{"compound": "MgHg₄S₄Se", "space_group": "R3m", "system": "-0.8% biaxial strain in the (0001) plane", "method": "PBEsol+D3(BJ)", "atomic volume [Å3/atom]": 24.9}
{"compound": "PtAu₃", "space_group": "Pmmm", "method": "HISS", "calculated electronic band gap [eV]": 0.00}
{"compound": "Cu₃Sn₂Pb", "space_group": "R32", "method": "PET-OMat-S (machine-learned potential)", "Hill-averaged shear modulus GH [GPa]": 27.54, "VRH Young's modulus [GPa]": 72.50, "single-crystal elastic constant C11 [GPa]": 99.95, "single-crystal elastic constant C12 [GPa]": 51.99, "single-crystal elastic constant C13 [GPa]": 48.84, "single-crystal elastic constant C33 [GPa]": 92.64}
{"compound": "Mo₂In₃Sb", "space_group": "Fmm2", "method": "PBEsol", "Debye temperature from elastic wave velocities [K]": 299.9}
{"compound": "Mg6SSe2Te3", "space_group": "Pm", "system": "+1.2% biaxial strain in the (100) plane", "method": "r²SCAN", "cell length a [Å]": 7.443, "b lattice parameter [Å]": 4.410, "unit-cell edge length c [Å]": 10.76, "ρ [g/cc]": 3.380, "mean nearest-neighbour distance [Å]": 2.603, "d_min(S–first shell) [Å]": 2.496}
{"compound": "AgRhCuSi", "space_group": "F-43m", "method": "r²SCAN+SOC", "atomic volume [Å3/atom]": 13.5}
{"compound": "CsNa2I3", "space_group": "P-3m1", "method": "PBEsol", "single-crystal elastic constant C13 [GPa]": 11.44, "single-crystal elastic constant C33 [GPa]": 24.56, "single-crystal elastic constant C44 [GPa]": 10.62, "Poisson's ratio (Voigt–Reuss–Hill average)": 0.290, "polycrystalline longitudinal elastic wave velocity vl [km s⁻¹]": 2.441, "transverse sound velocity vt of the polycrystalline aggregate [km s⁻¹]": 1.328}
{"compound": "ScZrRuCo", "space_group": "P4mm", "method": "HSE06", "remark": "without LO-TO splitting", "top zone-centre optical mode [1/cm]": 317}
{"compound": "CuAl2-type Ta2Ni", "space_group": "I4/mcm", "system": "-1% biaxial strain in the (100) plane", "method": "SevenNet-l3i5 (machine-learned potential)", "lowest optical phonon frequency at Γ (imaginary shown as negative) [1/cm]": 85.89}
{"compound": "CdGa4P4Se", "space_group": "R3m", "method": "DD-r²SCANH", "calculated electronic band gap [eV]": 2.30}
{"compound": "ScPtCuIn", "space_group": "F-43m", "method": "optB88-vdW", "atomic volume [Å3/atom]": 17.5}
{"compound": "NaCaLaF6", "space_group": "P3", "method": "HISS", "atomic volume [Å3/atom]": 13.3}
{"compound": "Ca₂MgTeO₆", "space_group": "C2/m", "method": "PBEsol", "static dielectric constant ε0": 17.5}
{"compound": "HfTiVInC", "space_group": "Pmmm", "method": "HSE06", "remark": "doubtful: the cell and its end members may not have kept one structure", "energy relative to the composition-weighted average of HfTi₂InC and HfV₂InC in their P4/mmm forms [meV per atom]": -43.76}
{"compound": "Rh2Cu", "space_group": "I4/mmm", "method": "r²SCAN", "calculated electronic band gap [eV]": 0.00}
{"compound": "Ba₂Bi₂S₅", "space_group": "C2/m", "method": "HSE06", "calculated electronic band gap [eV]": 2.02}
{"compound": "Mg₃Y₃IrSi₂", "space_group": "P-62m", "method": "PBEsol", "lowest optical phonon frequency at Γ (imaginary shown as negative) [1/cm]": 96.40, "phonon-limited basal-plane resistivity at 300 K [μΩ cm]": 33.24, "c-axis ρe-ph at 300 K [μΩ cm]": 48.97, "λ": 0.265, "conduction-electron mean free path at 300 K [nm]": 6.959}
{"compound": "WMo₂Ni", "space_group": "I4/mmm", "method": "OFR2", "near-Fermi-level density of states (DOS, window half-width ≈ 0.2 eV) [states/eV per atom]": 0.886, "average Fermi velocity [10⁵ m/s]": 3.977}
{"compound": "Zr2Al3Ge", "space_group": "Pmm2", "method": "N12", "near-Fermi-level density of states (DOS, window half-width ≈ 0.2 eV) [states/eV per atom]": 0.412}
{"compound": "MoPt2Cu", "space_group": "Pmmm", "method": "HISS", "calculated electronic band gap [eV]": 0.00}
{"compound": "In₂BP₃", "space_group": "I-4m2", "system": "+1.5% uniaxial strain along [001]", "method": "PBEsol", "atomic volume [Å3/atom]": 20.1}
{"compound": "Al₄NAsSb₂", "space_group": "R3m", "method": "r²SCAN", "near-Fermi-level density of states (DOS, window half-width ≈ 0.2 eV) [states/eV per atom]": 0.090}
{"compound": "Sn₂Ge₇Si", "space_group": "Imm2", "method": "PBEsol", "near-Fermi-level density of states (DOS, window half-width ≈ 0.4 eV) [states/eV per atom]": 0.059}
{"compound": "MgZrCuAg", "space_group": "F-43m", "method": "r²SCAN", "B0 [GPa]": 104}